First-principles data

Within DFT-HSE06, Ti3AlC (Pm-3m) (remark: doubtful: it includes the strain energy of another functional's geometry) is found to have an enthalpy of formation of -0.7 eV per atom.
Y4AuAl3 (Pmm2) was studied in DFT-PBEsol, where its volume per atom equals 24 Å³ per atom.
CaSbTe3 (R-3) was studied in N12, where its directionally averaged hole effective mass (harmonic mean) equals 0.328 m_0.
Within DFT-r2SCAN, Tl2Al2Se3S (Pm) is found to have an absorption edge at α = 10 μm⁻¹ of 3.068 eV, a R(589 nm) of 20.07 %, an optical constant n at 589 nm of 2.623, an extinction coefficient at 589 nm of 0.000 and an extinction coefficient at 193 nm of 1.656.
Within DFT-r2SCAN, Sc2LiAgS4 (Ima2) (on the lattice of Sc2LiAgSe4) is found to have a theoretical bandgap energy of 1.4 eV.
Within DFT-r2SCAN, Hf6NiGa2 (P-62m) is found to have a unit cell dimension a of 7.698 Å, a lattice constant c of 3.345 Å, a crystal density of 12.28 g/cc and an avg. NN distance rNN of 2.740 Å.
Within DFT (LDA), K2PdSe2 (Cmc21) (remark: doubtful) is found to have a directionally averaged hole effective mass (harmonic mean) of 1.558 m_0.
Within EAM (force field), Ta3FePt (Cmme) (remark: without LO-TO splitting) is found to have a highest phonon wavenumber at q = 0 (without LO–TO splitting) of 210 cm-1.
Within DFT-PBEsol, IrCo3 (Pm-3m) (fixed IrPd3 cell) is found to have a magnetization M of 1.7 Bohr magnetons per atom.
Within DFT-PBEsol, MnGe2 (P4/mmm) (antiferromagnetic order between adjacent (110) planes) is found to have a volume per atom of 14 Å³ per atom.
Pd4In3 (R-3) (+1.5% [1-100] uniaxial strain) was studied in PET-OMAD-S (machine-learned potential), where its volume per atom equals 17 Å³ per atom.
Within mBEEF, VHf3S4Te4 (P3m1) (remark: doubtful: the cell's symmetry or starting geometry may have kept it from a lower structure) is found to have a DOS within ~0.4 eV of EF of 0.309 states/eV per atom, a spin polarisation near the Fermi level of 34.16 % and a largest single-site spin moment (m_max) of 1.750 μ_B.